Calculated properties

Calculations on a Zn atom (bonded to 4 O; 2.94 Å from the defect) at interstitial H (charge -1; as H on metal; nearest metals Zn at 1.7 Å, Zn at 1.7 Å, Zn at 2.6 Å, Zn at 2.7 Å and Zn at 2.9 Å) in amorphous oxide of In and Zn in the atomic ratio 1:2 with DFT-r2SCAN (remark: not checked against measurements; a learned potential made the glass; usually not the lowest form at this charge; includes a lasting rearrangement of the glass; without the cell's charged background, about 0.2 eV higher per unit of positive charge; with the core hole its sign may differ) yield a Zn 1s BE shift (initial state only) vs. mean Zn BE of the defect-free film of -0.12 eV and a Zn 1s BE shift (initial state only, same atom, defective minus pristine) of -0.04 eV.